DFT results

Crystal  Space group  Case  Theory  Remark  Result
Pb$_{3}$SnSe$_{2}$S$_{2}$  Pmm2  (2,2) superlattice  mBJ  -  calculated band gap 0.50 eV
V$_{10}$PtRh  Pmmm  (1,1) superlattice  PET-OMat-S (machine-learned potential)  -  volume 13.5 Å³/atom
Y$_{2}$Ir$_{3}$Ga  R$\bar{3}$m  -  LDA+U  -  density of states within about 0.4 eV of the Fermi level 0.614 states/eV per atom
TaIr3  P63/mmc  -  DFT (PBEsol)  -  energy of formation -0.68 eV/atom
MgZnC  P4/nmm  (1,1) superlattice  mBJ  doubtful  mean electron mass 0.23 m_e
TaNi$_{4}$Zn  F$\bar{4}$3m  -  r2SCAN meta-GGA  -  calculated band gap 0.00 eV
ordered Cs$_{0.5}$K$_{0.5}$NbN$_{2}$  F$\bar{4}$3m  -  DFT (PBEsol)  -  mean electron mass 0.33 m_e
Ti2CoAl2  I4mm  -  r2SCAN meta-GGA  -  lattice constant a 2.800 Å; lattice constant c 18.43 Å; density 4.794 g/cm³; mean distance to the nearest neighbour 2.610 Å; mean distance from Co to its 12 nearest neighbours 2.598 Å
ordered Fe$_{2}$NiAl$_{0.5}$Ga$_{0.5}$  P$\bar{4}$m2  (1,1) superlattice  MS-PBEl  -  volume 11.6 Å³/atom
ordered ZnSe$_{0.5}$S$_{0.5}$  P3m1  (4,4) superlattice  DFT (PBEsol)  -  volume 20.8 Å³/atom
NbMo$_{2}$Al  P4/mmm  -  RPA@r2SCAN  -  energy of formation -0.08 eV/atom
TaRh  P4/mmm  -  MS2  -  density of states within about 0.4 eV of the Fermi level 0.778 states/eV per atom